First-principles data

Q: What does r²SCAN give for a Ga atom (bonded to 4 O; 2.46 Å from the defect) at an O vacancy holding two H (charge +2; as one H on metal and a hydroxyl; the missing O was bonded to 2 In, 1 Ga and 1 Zn; nearest metals Ga at 1.9 Å, Zn at 2.1 Å, In at 2.3 Å, In at 2.5 Å and Zn at 3.3 Å) in amorphous InGaZnO₄ generated with a cooling rate of 3 K/ps (remark: such values missed their lab check; a learned potential made the glass)?
A: The ⁷¹Ga quadrupolar coupling constant C_Q is 19.3 MHz and the asymmetry parameter of the nuclear quadrupole interaction is 0.21.